Computed values

crystalline W3Pt on amorphous ZrO2 with 4.5 O/nm² between them by r2SCAN (remark: a learned potential made the glass; this method failed its lab check) -> effective work function 4.477 eV
crystalline NbTiC2/ZrO2 gate stack, with 2 O/nm² at the interface by r2SCAN (remark: a learned potential made the glass; this method failed its lab check) -> effective work function 5.285 eV
crystalline Ti3AlC4 on amorphous ZrO2 with 4.5 O/nm² between them by r2SCAN (remark: a learned potential made the glass; this method failed its lab check) -> effective work function 3.770 eV
NbNi/HfSiO4 gate stack by r2SCAN (remark: a learned potential made the glass; this method failed a lab check: effective work function on HfO₂) -> effective work function 4.459 eV